Calculated properties

- Ti$_5$In$_4$ (I4/mmm): r²SCAN Ti–Ti nearest-neighbor distance 2.81 Å, In–In nearest-neighbor distance 2.91 Å, Ti–In nearest-neighbor distance 2.92 Å
- C$_{11}$H$_{11}$IN$_2$O$_2$ (P$\bar{1}$): r2SCAN+rVV10 H–N nearest-neighbor distance 1.03 Å, C–H nearest-neighbor distance 1.08 Å, C–O nearest-neighbor distance 1.23 Å, N–N nearest-neighbor distance 1.29 Å, C–N nearest-neighbor distance 1.33 Å, C–C nearest-neighbor distance 1.38 Å
- PdAu$_3$Sn$_6$ (P3m1): r²SCAN Pd–Sn nearest-neighbor distance 2.72 Å, Au–Sn nearest-neighbor distance 2.79 Å
- Y$_2$PdGe$_3$ (P6/mmm): r²SCAN Pd–Ge nearest-neighbor distance 2.40 Å, Y–Ge nearest-neighbor distance 3.16 Å